First-principles data

thallium gallium titanium oxide (Tl9GaTi3O12) (space group P1, No. 1); HSEsol; heat of formation: -1.70 eV atom⁻¹
LaCuTeSe (space group P21/c, No. 14), elements: metals; r2SCAN+rVV10 (remark: another defect is cheaper); formation energy of the most stable exchange antisite pair: 2.58 eV
NaYGaSbO6 (space group Pc, No. 7); r2SCAN+rVV10; mean atomic volume: 11.1 Å^3/atom
NaCa3SiS3 (space group I-43m, No. 217); HSE06; calculated direct gap Eg^dir: 2.60 eV
Ti2Be2C3 (space group R-3m); r²SCAN; modulus of rigidity: 219 GPa; Young's modulus (Y): 504 GPa
Be2SeS (space group I-42d); HSE06+D3; calculated band gap: 3.58 eV
KBa7MgAl12SbO24 (space group R3m, No. 160); r²SCAN; magnetization M: 0.00 μB per atom
Pd3Au7 (space group C2/m); r²SCAN; bulk modulus B: 162 GPa
K17Mg9CdOF35 (space group I4mm, No. 107); r2SCAN+rVV10; mass density: 3.08 g cm⁻³; E_coh: 4.42 eV atom⁻¹
zirconium tin oxide (ZrSnO4) (space group Cmmm, No. 65); HSE06; calculated direct gap Eg^dir: 3.89 eV
ScNiB3 (space group Cmcm), (010) surface; r²SCAN (remark: on (010), O next to Ni, H to B); kinetic barrier to dissociation of surface-bound H2O with the r2SCAN meta-GGA: 0.91 eV; ΔE‡_diss from H2O(g) (r²SCAN): 0.22 eV; r²SCAN co-adsorption energy of adjacent H2O fragments: -0.46 eV; energy of the H2O dissociation transition state with the r2SCAN functional: 0.22 eV
LaMg2TaO6 (space group Pc); r²SCAN; mass density: 6.50 g cm⁻³; E_coh: 6.44 eV atom⁻¹